Calculations on trigonal CaInSiH [P3m1] with DFT-LDA yield a lowest optical-branch frequency at the BZ center (negative for an imaginary mode) of 136.0 cm^-1.
With rMS-RPBEl, we obtain for tetragonal ZrTaFe<sub>2</sub> intermetallic [P4/mmm] a cell volume per atom of 15.1 A^3/atom.
With PBEsol0, we obtain for monoclinic SrMgPO<sub>4</sub>F [C2/c] a cell volume per atom of 11.9 A^3/atom.
With DFT (PBEsol), we obtain for tetragonal molybdenum gallium antimonide MoGaSb [I4mm] a second-order elastic constant C<sub>13</sub> of 87.96 GPa, a second-order elastic constant C<sub>33</sub> of 282.5 GPa, a second-order elastic constant C<sub>44</sub> of 131.2 GPa, an orientationally averaged unscreened plasma frequency of 1.829 eV, an intraband plasma frequency ω<sub>p</sub> (E ∥ ab) of 1.707 eV and an unscreened plasma frequency along c of 2.051 eV.
With DFT-LDA, we obtain for tetragonal Pb<sub>3</sub>Sn<sub>2</sub>SeTe<sub>4</sub> [I4mm] (remark: doubtful: the gap is so narrow that the bands may be crossed or inverted) a computed band gap of 0.08 eV.
With HISS, we obtain for trigonal CsLiGeF<sub>6</sub> [P312] (ε<sub>biax</sub> = -1.5% in the (0001) plane) a lowest optical-branch frequency at the BZ center (negative for an imaginary mode) of 50.37 cm^-1.
With MACE-MPA-0 (machine-learned potential), we obtain for rhombohedral barium tin lead oxide Ba<sub>2</sub>SnPbO<sub>6</sub> [R3] a Voigt–Reuss–Hill shear modulus of 30.01 GPa, a VRH Young's modulus of 79.99 GPa, a max. Γ phonon freq. (computed cell) of 538.8 cm^-1, a mixing enthalpy with respect to R-3 BaSnO<sub>3</sub> and R-3 BaPbO<sub>3</sub> of 1.023 meV/atom, a ν<sub>VRH</sub> of 0.333 and a polycrystalline longitudinal elastic wave velocity v<sub>l</sub> of 4.265 km s⁻¹.
With PBEsol0, we obtain for monoclinic K<sub>6</sub>PbGeSe<sub>6</sub> [Cm] (remark: doubtful: it includes the strain energy of another functional's geometry) a mixing enthalpy with respect to C2/m K<sub>3</sub>GeSe<sub>3</sub> and C2/m K<sub>3</sub>PbSe<sub>3</sub> of -2.433 meV/atom.
With HSE06 hybrid DFT, we obtain for NaCuHgSnSSe3 [P1] a directional harmonic mean hole mass ⟨1/m<sub>h</sub>*⟩⁻¹ of 0.391 mₑ and a mixing enthalpy with respect to Cm Na<sub>2</sub>HgSnSSe<sub>3</sub> and Cm Cu<sub>2</sub>HgSnSSe<sub>3</sub> of 14.32 meV/atom.
With r2SCAN meta-GGA, we obtain for orthorhombic barium calcium sulfide Ba<sub>2</sub>CaS<sub>3</sub> [Immm] a computed direct band gap of 2.667 eV.
Calculations on tetragonal NbRh<sub>2</sub>Al<sub>3</sub> intermetallic [P4/mmm] (ε<sub>biax</sub> = +1% in the (001) plane) with r2SCAN meta-GGA yield a (001) out-of-plane strain of -1.067 %.
With DFT (PBEsol), we obtain for tetragonal RhCo<sub>2</sub>Sn intermetallic [P4/mmm] a K<sub>0</sub> of 193 GPa.
With PBEsol+DMFT, we obtain for trigonal scandium vanadium phosphide Sc<sub>3</sub>VP<sub>4</sub> [P3m1] a maximum long-time d-shell magnetic moment in the paramagnetic phase of 0.738 Bohr magnetons, a largest unscreened (instantaneous) d-shell local moment of 2.033 Bohr magnetons and a ratio of the quasiparticle effective mass to the band mass of 1.493.
Calculations on trigonal boron monosulfide (BS) [P-3m1] with r2SCAN+rVV10 yield a density ρ of 2.569 g cm⁻³, an average nearest-neighbor distance ⟨d<sub>NN</sub>⟩ of 1.823 Å, a lattice parameter along the a axis of 3.049 Å, a c-axis length of 6.883 Å and a shortest interatomic distance involving B of 1.698 Å.
Calculations on CsTlIn2I4 [P2/m] (+1% uniaxial strain along [010]) with SevenNet-l3i5 (machine-learned potential) yield a cell volume per atom of 47.9 A^3/atom.
With EV93, we obtain for monoclinic indium gallium aluminum arsenide InGaAlAs<sub>3</sub> [Cm] an average electron effective mass of 0.08 mₑ.